| crystal | symmetry | theory | E_above_hull [meV/atom] | ρ_calc [g/cc] | formation energy with SOC [eV atom⁻¹] |
|---|---|---|---|---|---|
| Cu3(SeO3)2I2 | C2/m | r²SCAN+U+rVV10 | 38 | 4.81 | -0.691 |